Simulation summary

With PET-OMAD-S (machine-learned potential), we obtain for an Al_{Zn} center in rhombohedral Mg5Zn (space group #155) (1 out of 8) a substitution energy of 0.1 eV.
Calculations on Si substituting for Sb in Au2Sb (space group P63/mmc) (1 in 8) with PET-OMAD-S (machine-learned potential) yield a substitution energy of 0.3 eV.
Calculations on Pb substituting for Al in LiCd2AlSe4 (space group I-4) (1 in 5) with PBEsol yield a substitution energy of 2.2 eV.
Calculations on As substituting for P in ZrP2O7 (space group Pnnm) (1 in 8) with r2SCAN+rVV10 yield a substitution energy of 3.9 eV.